First-principles data

- the aqueous cleavage of the Si-O bond of Si(NH2)2(OH)-OSiH3 (a cluster model of silicon oxynitride) by H2F3⁻, 3 further explicit waters, etchant at 1 mol/L, an alternative to the lowest path found, associative path: r²SCAN-D4/SMD//B3LYP-D4 (remark: this method missed its lab check) Δ‡G at 25 °C (greatest increase from the reactants or any preceding local minimum) 90.2 kJ mol⁻¹